TiH(NH2)F(a) → TiH(NH2)(a) + F(a) on TiN(100)-N/Ti
functional: optB88-vdW//rev-vdW-DF2
remark: this method puts whole depositions too far uphill
reaction energy with each species adsorbed separately: 1.00 eV

the reaction cyclo[C(C(CH)(CH3))CHCHC(CH2)CHCH]* → cyclo[C(C(C)(CH3))CHCHC(CH2)CHCH]* + H* on Ru(10-11)
functional: r2SCAN+rVV10//rev-vdW-DF2
remark: not checked against measurements
reaction energy with each species adsorbed separately: -0.40 eV

SiI3CH3* → CH3* + SiI3* on Si-terminated Mo3Si(110)
functional: optB88-vdW//rev-vdW-DF2
remark: not checked against measurements
reaction energy with each species adsorbed separately: -0.05 eV

elementary step AlF3* + * → AlF2* + F* on Mo(110)
functional: RPBE//rev-vdW-DF2
remark: this method puts whole depositions too far uphill
reaction energy with each species adsorbed separately: 0.48 eV

elementary step SiF2I* + * → SiF2* + I* on CoSi2(111) with Si termination
functional: rev-vdW-DF2
remark: not checked against measurements
reaction energy with each species adsorbed separately: -0.27 eV

reaction RuH* → Ru* + H* on Ru/Si-terminated CsCl-type RuSi(110)
functional: r2SCAN+rVV10//rev-vdW-DF2
remark: this method puts whole depositions too far uphill
reaction energy with each species adsorbed separately: 0.07 eV

the reaction BH2OCH(CH2N(CH3)2)(CH3)* → dmap* + BH2* on Ni(111), dmap: 1-dimethylamino-2-propoxide
functional: RPBE//rev-vdW-DF2
remark: not checked against measurements
reaction energy with each species adsorbed separately: 0.53 eV

amorphous HfO2 with an areal OH density of 6.7 groups/nm², reaction O-H* + AlCl3 → O-AlCl2* + HCl (first ligand exchange), lateral cell area of 1.19 nm²
functional: rev-vdW-DF2//r2SCAN+rVV10
remark: not checked against measurements; one patch of a glass that a learned potential made
energy of reaction between isolated reactants and isolated products: -1.48 eV
reaction energy at the most stable site found, from separated reactants to separated products: -1.75 eV
E_rxn with the gaseous product still adsorbed, relative to the separated reactants: -1.94 eV
energy of desorption of the gaseous product: 0.46 eV

amorphous TiO2 with 4.1 OH per nm², reaction O-H* + MoO2(acac)2 → O-MoO(OH)(acac)2* (MoO2(acac)2 = bis(acetylacetonato)dioxomolybdenum), 1.46 nm² cell
functional: r2SCAN+rVV10
remark: not checked against measurements; one patch of a glass that a learned potential made
ΔEr for forming the adsorbed products from the non-interacting reactants: -1.28 eV

SiHI2* dissociation to SiI2* + H* on Ni-terminated δ-Ni2Si(100) (cell axes ordered b < a < c)
functional: r2SCAN+rVV10//rev-vdW-DF2
remark: not checked against measurements; a bond is so stretched that an adsorbate may be little more than its pieces
reaction energy with each species adsorbed separately: 0.22 eV

surface reaction HCN* → CH* + N* on the Si-terminated IrSi(011) surface (axes b < a < c)
functional: rev-vdW-DF2
remark: not checked against measurements
reaction energy with each species adsorbed separately: 1.47 eV

Si(100) (2×1) reconstructed surface with every dimer atom capped by one H, reaction Mo(MeCp)(CO)2(NO) → Mo(MeCp)(CO)(NO)* + CO (Mo(MeCp)(CO)2(NO) = dicarbonyl(methylcyclopentadienyl)(nitrosyl)molybdenum), slab cell with a surface area of 1.18 nm²
functional: HSE06-D3(BJ)//r2SCAN+rVV10
remark: not checked against measurements
ΔEr for forming the adsorbed products from the non-interacting reactants: -0.01 eV
ΔE, separated reactants → separated products: 0.13 eV
energy required to desorb the gaseous product: 0.14 eV